Calculations on an In atom (bonded to 5 O at 2.02 to 2.35 Å) in amorphous InGaZnO4 (quenched sample no. 2, free of defects) with LAK on r2SCAN geometries (remark: such values missed their lab check, which had only other elements; a learned potential made the glass; the sign means little, as η is near 1) yield a C_Q(¹¹⁵In) of -305 MHz.